- CrNaF6 (R-3), species: F2, floor: F2 1.2: r2SCAN meta-GGA energy to give off F2 1.74 eV per molecule, mass that the first step gives off as F2 10.1 %
- CrBaF6 (R-3m): a search for the first decomposition (r²SCAN+rVV10), in part estimated by learned potentials energy to give off F2 3.73 eV per molecule, mass that the first step gives off as F2 6.3 %
- Li2RhF7 (P42/m), species: F2: GGA-PBE energy to give off F2 1.56 eV per molecule, mass that the first step gives off as F2 7.6 %
- AgCs2F4 (Cmce): r2SCAN meta-GGA energy to give off F2 4.75 eV per molecule, mass that the first step gives off as F2 6.3 %
- CoNa2F6 (P42/mnm): r²SCAN+U energy to give off F2 1.26 eV per molecule, mass that the first step gives off as F2 8.7 %
- Ag2CsF7 (Cmce): r2SCAN meta-GGA (remark: the crystal is unstable) energy to give off F2 -2.44 eV per molecule
- SnAgF6 (P-1): r2SCAN meta-GGA energy to give off F2 2.96 eV per molecule, mass that the first step gives off as F2 5.6 %